Compound, Symmetry, System, Theory, Result
MnGaGe, P4/nmm, "uniaxial strain ∥ [100]: -2.4%, transverse dimensions constant", MACE-MPA-0 (machine-learned potential), energy relative to the unstrained structure 4.100 meV atom⁻¹; uniaxial normal stress (compression negative) -3.737 GPa
CsVOBrCl3, P1, (100)-plane biaxial strain: -2%, r2SCAN, energy relative to the unstrained structure 1.112 meV atom⁻¹; mean in-plane stress σ_∥ (positive = tensile) -0.325 GPa
AgAl4, R-3m, uniaxial [11-20] strain of +1%, PET-OMAD-S (machine-learned potential), energy relative to the unstrained structure 0.416 meV atom⁻¹; uniaxial normal stress (compression negative) 0.817 GPa
delafossite AgInO2, -, "uniaxial strain ∥ [1-100]: +2.4%, transverse dimensions constant", LDA, energy relative to the unstrained structure 4.486 meV atom⁻¹; uniaxial normal stress (compression negative) 4.098 GPa
Ce2N2Se, P-3m1, (0001)-plane biaxial strain: -3%, PBEsol, energy relative to the unstrained structure 27.07 meV atom⁻¹; mean in-plane stress σ_∥ (positive = tensile) -8.216 GPa
fergusonite YTaO4, C2/c, "uniaxial strain ∥ [100]: +3%, transverse dimensions constant", r2SCAN, energy relative to the unstrained structure 8.846 meV atom⁻¹; uniaxial normal stress (compression negative) 7.250 GPa
zinc-blende CdTe, -, +3% [001]/[110] shear strain, Stillinger-Weber (force field), energy relative to the unstrained structure 1.714 meV atom⁻¹; shear stress τ 0.531 GPa
ordered Sn0.5Ge0.5O, P4mm, (001)-plane biaxial strain: -1.5%, LDA, energy relative to the unstrained structure 4.835 meV atom⁻¹; mean in-plane stress σ_∥ (positive = tensile) -3.621 GPa